| Compound | System | Functional | Remark | Reaction energy with each species adsorbed separately [eV] |
|---|---|---|---|---|
| reaction CH3OH* → CH3* + OH* on Ru(0001) precovered with 1.9 (EtCp) per nm² | 1.59 nm² of surface per periodic cell | RPBE//rev-vdW-DF2 | not checked against measurements | -0.07 |